Compound, System, Method, Remark, Result
surface reaction NH3(ads) → NH2(ads) + H(ads) on Cp-covered Ru(0001) (1.3 Cp nm⁻²), surface cell area 1.59 nm², optB88-vdW//rev-vdW-DF2, the same calculation in rev-vdW-DF2 missed its lab check on clean surfaces' barriers; any barrier to entering the layer is left out, energy of the transition state relative to the gas-phase reactant 0.20 eV
conversion of surface-bound Si2H6 to surface-bound SiH3SiH2 and one H adatom on Ir(111) with acac preadsorbed at an areal density of 3.1 nm⁻², "1.61 nm² cell, acac: acetylacetonate", r2SCAN+rVV10//rev-vdW-DF2, "the same calculation in rev-vdW-DF2 missed its lab check on clean surfaces' barriers; the layer has a lower arrangement that the search missed; the barrier may be too high, as the path starts above the reactants' lowest state; the layer rearranges into a higher form than its reference, and a lower one may exist; the search may have missed a lower arrangement of the layer; the saddle is mainly another motion than the bond's breaking", energy of the transition state relative to the gas-phase reactant 0.09 eV
Mo(N(CH3)2)4* → Mo(CH3NCH2)(N(CH3)2)3* + H* on Si-precovered Mo(110) (14.3 Si/nm²), surface cell area 1.75 nm², optB88-vdW//rev-vdW-DF2, the same calculation in rev-vdW-DF2 missed its lab check on clean surfaces' barriers, energy of the transition state relative to the gas-phase reactant -0.83 eV
the reaction N2* → 2 N* on Si-terminated tetragonal MoSi2(112) precovered with 16.9 Si per nm², 1.24 nm² cell, rev-vdW-DF2, this method missed its lab check on clean surfaces' barriers; the layer has a lower arrangement that the search missed; the surface itself rearranges; counts from the reactant's rearranged layer, "energy of the transition state relative to the gas-phase reactant 0.44 eV; energy of the transition state less that on the clean surface, both relative to the gas -0.47 eV"
reaction Al(CH3CH(CH2)CH3)2(iPr-amd)* → Al(CH3CH(CH2)CH3)2* + iPr-amd* on Al-terminated θ-CuAl2(001), "iPr-amd: N,N'-diisopropylacetamidinate", RPBE//rev-vdW-DF2, -, energy of the transition state relative to the gas-phase reactant 1.54 eV
elementary step SiCl3I* + * → SiCl2I* + Cl* on NbSi2(10-12) with Si termination, -, RPBE//rev-vdW-DF2, further bonds break past the saddle, energy of the transition state relative to the gas-phase reactant 0.94 eV
the reaction Rh(C2H4)2(acac)* → Rh(CH3C(O)CHC(CH2)O)(C2H4)2* + H* on Rh(111), acac: acetylacetonate, RPBE//rev-vdW-DF2, it probably has a faster way to split, energy of the transition state relative to the gas-phase reactant 1.02 eV
the reaction SiH3OCH(CH3)2* → CH3CH(CH3)O* + SiH3* on Si-terminated C54-TiSi2(111), -, RPBE//rev-vdW-DF2, "a lower path, on which other bonds change too, may exist; the barrier may be too low, as DFT didn't follow the whole path; DFT didn't follow the whole path", energy of the transition state relative to the gas-phase reactant 1.30 eV
reaction Al(CH3)3* → Al(CH3)2* + CH3* on Al/Ni-terminated NiAl(110) precovered with 7.5 CH3 per nm², surface cell area 0.94 nm², RPBE//rev-vdW-DF2, "the barrier may be too high, as the path starts above the reactants' lowest state; the saddle has no imaginary mode on a rigid slab", energy of the transition state relative to the gas-phase reactant 2.35 eV